Calculated properties

intergranular diffusion of hydrogen along the Σ3(112)[1-10] symmetrical tilt boundary of bcc niobium | RPBE (remark: the same calculation in r2SCAN missed its lab check) | segregation energy, E_seg, with respect to the most stable bulk site in Nb (negative for attraction) 0.02 eV